First-principles data

Task: estimate the PET-OMat-S (machine-learned potential) result for Y2RuNi3 [R-3m].
Answer: lowest optical phonon at the zone centre (negative if imaginary) 104.1 cm⁻¹

Q: What does r2SCAN give for Al3NP2 [P3m1] (at 10 GPa)?
A: The theoretical smallest direct gap is 0.662 eV.